Simulation summary

near-interface Si dangling bond with three O neighbours in SiO₂/Si(111) (model 2), a-SiO₂, 1.2 Å from interface 1, E_F at Si VBM, chemical potential from the H₂ molecule
functional: HISS
remark: one site in one model; not checked against measurements
defect formation energy from the H-passivated site, charge state +1: 1.60 eV
defect formation energy from the H-passivated site, charge state 0: 2.03 eV

2-atom Ta nanocluster on the CH₃-capped Si(111) surface, one CH₃ per top Si atom, adsorbed without reacting with the surface
functional: r2SCAN+rVV10
remark: this method missed its lab check; may include a change of the surface itself; rests on an intact structure that is metastable against reacting with the surface; a lower structure may have been missed
energy of the heaped or upright form less the flat-lying form: -0.30 eV

aqueous-phase deprotonation reaction [Ru(NH₃)₂(H₂O)₄]²⁺ → [Ru(NH₃)₂(OH)(H₂O)₃]⁺ + H⁺
functional: DLPNO-CCSD(T)/CBS//B3LYP-D4 plus ωB97M-V/SMD solvation with no outer waters and a literature proton hydration energy
remark: the same calculation in ωB97M-V/SMD missed its lab check; the method's mean absolute error on like measurements is 4.4 log units
pK_a at 25 °C: 12.0

protonolysis reaction CuCl(g) + HCOOH(g) → Cu(HCOO)(g) + HCl(g)
functional: ωB97X-D3(BJ)
new Cu–O bond length in the first product: 2.08 Å
Mayer bond index for the Cu-O bond formed in the first product: 0.78
Hirshfeld atomic charge of copper in product 1: 0.48 e
length of the newly formed H–Cl bond in the second product: 1.28 Å
Mayer bond order of the new H-Cl bond in the second product: 0.99

two-atom system of uncharged Ni and Cs in free space, lowest-energy state found, μ > 0 for Cs(δ+) polarity
functional: scalar-relativistic r2SCAN
permanent dipole moment (PDM) at R = 0.3 Å: -1.06 D
permanent dipole moment (PDM) at R = 0.35 Å: 0.80 D
permanent dipole moment (PDM) at R = 0.4 Å: -0.75 D
permanent dipole moment (PDM) at R = 0.45 Å: -0.14 D
permanent dipole moment (PDM) at R = 0.5 Å: -0.34 D
permanent dipole moment (PDM) at R = 0.6 Å: -1.36 D

Cu3Au (Pm-3m), slip by 1/6[11-2] on (111), between atomic planes 2.12 Å apart, under 2% tensile biaxial strain in the plane
functional: DFT-r2SCAN
magnitude of the slip displacement vector: 1.555 Å

the aqueous reaction H7FO12Si8 (SMILES F[Si]12O[SiH]3O[SiH]4O[SiH]5O[SiH](O3)O[SiH](O[SiH](O5)O[SiH](O4)O1)O2) + H3PO4 → H10FO16PSi8 (SMILES O=P(O)(O)O[Si]1(F)O[SiH]2O[SiH]3O[SiH](O)O[SiH]4O[SiH](O3)O[SiH](O2)O[SiH](O4)O1), undissociated molecules at 1 mol/L in pure water, no explicit solvent
functional: LC-ωPBE-D3(BJ)/SMD//B3LYP-D4
remark: checked against only a few measurements
free energy of reaction ΔG_r (T = 25 °C): 27.1 kJ/mol

amorphous In-Ga-O with In:Ga = 3:1, In atom (bonded to 6 O; 3.94 Å from the defect) at interstitial H (charge +1; as a hydroxyl; nearest metals Ga at 2.3 Å, In at 2.6 Å, In at 2.8 Å, In at 3.0 Å and In at 3.0 Å)
functional: DFT-r2SCAN
remark: such values missed their lab check, which had only other elements; a learned potential made the glass
¹¹⁵In quadrupole coupling C_Q (eQV_zz/h): 158 MHz
quadrupole asymmetry parameter η: 0.70

Si impurity replacing Zr at the 180° DW on (010) in the polar o-phase (Pca2_1) of ZrO₂, same tetragonal distortion in both domains, no polar-layer offset, q = 0, defect at nonpolar parent coordinates (0, 0, 0), 54 Å² of DW per defect, DW motion without O leaving its cation tetrahedron
functional: PBEsol on r2SCAN+rVV10 geometries
remark: not checked against measurements
E_b of the pristine domain wall (same wall area): 0.098 eV

wurtzite AlN alloyed with Sc at 12.5% of the cation sites, zero pressure, one Al₄₂Sc₆N₄₈ SQS
functional: r2SCAN+rVV10
remark: this method missed its lab check
high-frequency dielectric constant perpendicular to the c axis: 4.49
optical dielectric constant along the c-axis: 4.70

*MoBr₄ + *SiCl₃ → *MoBr₃ + *SiBrCl₃ on Si-terminated tetragonal-phase MoSi₂(112)
functional: optB88-vdW//rev-vdW-DF2
remark: the same calculation in rev-vdW-DF2 missed its lab check; close to its periodic image, so may depend on the cell's size; further bonds break past the saddle
barrier height from the separately adsorbed reactants: 1.42 eV

a-InGaZnO₄ cooled at a rate of 3 × 10¹² K/s, O atom (bonded to 1 Ga and 2 Zn; 3.63 Å from the defect) at an O vacancy holding two H (charge +2; as one H on metal and a hydroxyl; the missing O was bonded to 3 In and 1 Zn; nearest metals In at 2.1 Å, In at 2.1 Å, In at 2.6 Å, Zn at 2.7 Å and Ga at 3.2 Å)
functional: LAK on r2SCAN geometries
remark: such values missed their lab check; a learned potential made the glass
¹⁷O QCC (C_Q): 4.64 MHz

reaction cyclo[CH(SiI3)CHCHCHCH]* → cyclo[CH(SiI2)CHCHCHCH]* + I* on Si-terminated TiSi(210) (axes b < c < a)
functional: RPBE//rev-vdW-DF2
remark: not checked against measurements
reaction energy with each species adsorbed separately: -0.63 eV

Ru_2/ML-WSe₂ (ML = monolayer)
functional: r2SCAN+rVV10
remark: this method missed its lab check; reactions weren't searched for, so a lower one may exist
ΔE (surface-bond-breaking vs lowest-energy intact configuration): -2.37 eV

hydroxylated wurtzite ZnO(0001), with 5.6 bridging OH per nm², etch step *Zn + *OH + HCl(g) → *Zn-Cl + H2O(g) (HCl turning OH into H2O), lateral cell area of 1.08 nm²
functional: r2SCAN+rVV10
remark: not checked against measurements; no saddle was found; the polar slab has an unscreened field
energy barrier from the start of the reaction path: 0.00 eV
effective barrier including desorption, defined as the largest rise from any state to a later state: 1.10 eV

a bilayer of α-In2Se3 (fourfold side up) on α-In2Se3 (fourfold side down) midway between AbBcA BaCcB and AbBcA CbAaC stacking, sites lettered from the bottom, anions in capitals, doped by two symmetric gates, carriers at 300 K, atoms held fixed
functional: rev-vdW-DF2
remark: not checked against measurements
electronic free energy relative to AbBcA BaCcB stacking with 3×10¹³ holes per cm²: 24.05 meV per unit cell
electronic free energy relative to AbBcA BaCcB stacking with 1×10¹³ holes per cm²: 24.10 meV per unit cell
electronic free energy relative to AbBcA BaCcB stacking with 0.3×10¹³ holes per cm²: 24.04 meV per unit cell
electronic free energy relative to AbBcA BaCcB stacking with no carriers: 24.01 meV per unit cell
electronic free energy relative to AbBcA BaCcB stacking with 0.3×10¹³ electrons per cm²: 24.03 meV per unit cell
electronic free energy relative to AbBcA BaCcB stacking with 1×10¹³ electrons per cm²: 24.00 meV per unit cell

amorphous Ta₂O₅ with 4.7 OH/nm², reaction [C2H5O]* + HfCl4 → Cl* + [C2H5O]HfCl3 at a full inhibitor layer of ethanol (bound by EtOH + OH* → C2H5O* + H2O; 4.7 per nm²), surface cell area 1.27 nm², p = 10 Pa
functional: transition-state theory on ωB97M-V//r2SCAN+rVV10
remark: not checked against measurements; from a constrained structure, not a true saddle; one patch of a glass that a learned potential made; the products lie above the transition state; the slab has a lower form; the top may be a constrained point on the way into the layer; with estimated vibrations
Arrhenius activation energy of the surface reaction starting from the adsorbed state at 250 °C: 0.11 eV
log10 k_fwd (k_fwd in s⁻¹, adsorbed reactant) at 250 °C: 11.0
log10 of the reaction probability at 250 °C: -1.8

substitutional nitrogen impurity (N_O) in amorphous In-Ga-Zn-O of composition In:Ga:Zn = 2:1:2, O site, d(O–Ga) = 1.82, 1.85 Å and d(O–Zn) = 1.98 Å in the pristine structure, E_F = E_CBM, chemical potentials from ½N₂ and ½O₂
functional: HISS
remark: a learned potential made the glass; not checked against measurements, and a related check on crystals missed; one site in one model
formation energy in charge state +1: 5.80 eV
formation energy in charge state -1: 3.73 eV

polar orthorhombic (Pca21) ZrO2 with Gd on 6.25% of the cation sites and compensating vacancies on 1.56% of the O sites, (111) film at +1% biaxial strain, one quasi-random Zr30Gd2O63 cell
functional: r2SCAN+rVV10
remark: not checked against measurements
mean static relative permittivity at constant strain: 28.3
static relative permittivity ε_r along the film normal at constant strain: 27.3
tr(ε_∞)/3: 4.97
static k value along the long a-axis at fixed strain: 22.0
ε_22^S (static): 28.4
ε_33^S (static, polar axis c): 34.5

zirconia (Pca2₁), W-on-Zr substitution (W(Zr))
functional: DFT-HSE06
shortest W–O separation, defect charge +2: 1.81 Å
off-centre displacement of the W atom at charge +2: 0.03 Å
shortest W–O separation, defect charge +1: 1.93 Å
off-centre displacement of the W atom at charge +1: 0.04 Å
shortest W–O separation, defect charge 0: 2.03 Å
off-centre displacement of the W atom at charge 0: 0.06 Å

Mo(110)-(2×1)-O (0.5 ML, threefold hollow sites), reaction Ru(dmbd)(CO)3 → Ru(dmbd)(CO)2* + CO* (Ru(dmbd)(CO)3 = tricarbonyl(2,3-dimethylbutadiene)ruthenium), lateral cell area: 1.12 nm²
functional: optB88-vdW//r2SCAN+rVV10
remark: not checked against measurements; the product is barely a minimum
ΔE_r for forming the adsorbed products from the non-interacting reactants: -1.72 eV

two-atom system of uncharged Ni and Sr in free space, energetically most favorable electronic state identified
functional: scalar-relativistic r2SCAN
HOMO level at 1.2 Å separation: -3.41 eV
HOMO level at 1.3 Å separation: -3.39 eV
HOMO level at 1.4 Å separation: -3.39 eV
HOMO level at 1.5 Å separation: -3.41 eV
HOMO level at 1.6 Å separation: -3.45 eV
HOMO level at 1.8 Å separation: -3.56 eV

t-phase Hf₀.₅Zr₀.₅O₂ (space group P42/nmc) with 3.12 cation% Ti, zero pressure, one Zr₁₆Hf₁₅TiO₆₄ SQS
functional: r2SCAN+rVV10
mean net Bader charge of Ti: 2.32 e
mean net Bader charge of Hf: 2.74 e
mean net Bader charge of Zr: 2.70 e
mean net Bader charge of O: -1.35 e

bare monoclinic HfO2(-111), ordered monolayer of the amine C12H27N (R-NH2 → RNH2*, R = dodecyl)
functional: r2SCAN+rVV10 on rev-vdW-DF2 geometries
remark: this kind of calculation missed its lab check
most favorable packing density by energy per molecule (2.29 or 4.58): 2.29 molecules/nm²

dissociative electron attachment to gas-phase AsH(OH) yielding H⁻ and As(OH)
functional: CCSD(T)//ωB97X-D3(BJ)
remark: not checked against measurements
thermodynamic threshold (T = 0 K): 2.07 eV

gaseous Ga(OMe)2⁻, singlet, anion of: dimethoxogallium
functional: ωB97X-D3(BJ)
ZPE correction: 2.206 eV

gaseous AlCl3(NMe3), name: trichloro(trimethylamine)aluminium
functional: binary-encounter-Bethe (BEB) theory on Hartree-Fock orbitals with an ωB97M-V threshold
remark: not checked against measurements
total ionisation cross section σ_ion for 12 eV electrons: 0.164 Å²
total ionisation cross section σ_ion for 15 eV electrons: 2.17 Å²
total ionisation cross section σ_ion for 20 eV electrons: 6.97 Å²
total ionisation cross section σ_ion for 30 eV electrons: 14.0 Å²
total ionisation cross section σ_ion for 50 eV electrons: 20.0 Å²
total ionisation cross section σ_ion for 70 eV electrons: 21.2 Å²

Ru(0001) with 4.0×10¹⁴ F/cm² on its terrace, etch step *RuO2 + *F → RuO2F(g) (the Ru is an adatom, and takes F from the terrace), lateral cell area of 1.01 nm²
functional: rev-vdW-DF2//r2SCAN+rVV10
remark: not checked against measurements; the open-shell product is less sure
reaction energy to the separated products: 4.25 eV
negative of the adsorption energy of the gaseous product in its most stable adsorbed form found: 4.55 eV

first transition state in SiCN hydrolysis in liquid water, modeled as Si-N bond breaking in the Si(OH)₃-N(CH₃)₂ cluster, 3 further explicit waters, in pure water, associative path; at this point: Si-O forms and 2 H transfers
functional: ωB97M-V/SMD//B3LYP-D4
Si–N(leaving group) Wiberg bond index: 0.48
IAO charge on the central Si atom: 1.85 e
IAO charge q(N) of the leaving atom: -0.48 e
WBI of the forming Si–O bond: 0.23

wurtzite AlN alloyed with Ca and Sn at 4.17% and 4.17% of the cation sites, respectively, zero pressure, one Al₄₄Ca₂Sn₂N₄₈ SQS
functional: DFT-r2SCAN
clamped static relative permittivity perpendicular to the c axis: 8.15
static k value along c at fixed strain: 9.74

gaseous SnCl4(NH3), name: amminetetrachlorotin
functional: ωB97M-V//ωB97X-D3(BJ)
remark: not checked against measurements
vertical IP: 11.03 eV
adiabatic ionization energy: 10.03 eV
vertical EA: 0.82 eV
adiabatic electron affinity E_ea: 2.10 eV
vertical photodetachment energy of the anion: 3.69 eV

HCOOH adsorbed on AlN(0001) with NH₂ on 3/4 of the top Al atoms and NH₃ on the remaining 1/4, coverage 1.00 per nm², reacted: split into CHO2 (unbound) and H (on N), 1 O-H bond opened
functional: rev-vdW-DF2//r2SCAN+rVV10
remark: not checked against measurements; the slab has an unscreened polarization field; other products may be lower
energy change on reactive adsorption of the gas-phase molecule (negative if exothermic): -0.87 eV